## Zr2RuPt3Si4 [P-4m2], at 15 GPa
DFT (r2SCAN) results
ΔV/V: -6.304 %

## LiAlO2 (lithium aluminate) [P63/mmc], 4 GPa
hybrid DFT (HSE06) results
ΔV/V: -2.508 %

## Ni4Fe3W [I4/mmm], 8 GPa
DFT (PBEsol) results
ΔV/V: -3.198 %

## ordered Si0.125Ge0.875 [P-4m2], 6 GPa
DFT (r2SCAN) results
ΔV/V: -6.594 %

## NiMn4Ta5 [P4/mmm], 16 GPa
DFT (r2SCAN) results
ΔV/V: -5.615 %

## In2Ga5P5Sb2 [R3m], at 1.5 GPa
DFT (r2SCAN) results
ΔV/V: -2.086 %

## NiAs-type vanadium monosulfide, 7.5 GPa
DFT (r2SCAN) results
ΔV/V: -4.024 %

## TiC (titanium carbide) [P63/mmc], 6 GPa
DFT (r2SCAN) results
ΔV/V: -2.377 %

## Fe7Nb6 [R-3m], 8 GPa
DFT (PBEsol) results
ΔV/V: -3.463 %

## Sn2Zr2S5Se3 [P3m1], 2 GPa
HSE06+D3 results
ΔV/V: -6.985 %

## Be5Cd3S4Se4 [P3m1], 4 GPa
hybrid DFT (HSE06) results
ΔV/V: -5.221 %

## ReRh5Ni2 [I4/mmm], at 16 GPa
DFT (PBEsol) results
ΔV/V: -4.877 %

## NbTiPbBaO6 [I4/mmm], 4.5 GPa
DFT (r2SCAN) results
ΔV/V: -2.295 %

## CoZnKH6 [P312], 10 GPa
DFT (PBEsol) results
ΔV/V: -17.49 %

## NaH6PO6 [P212121], 2.5 GPa
DFT (r2SCAN) results
ΔV/V: -8.206 %

## MgAg2SiO4 [I-4], 4 GPa
hybrid DFT (HSE06) results
ΔV/V: -3.414 %